Simulation summary

Task: estimate the PBEsol result for B2NP (space group P-4m2).
Answer: single-crystal elastic constant C13 114.9 GPa, single-crystal elastic constant C33 497.3 GPa and single-crystal elastic constant C44 248.1 GPa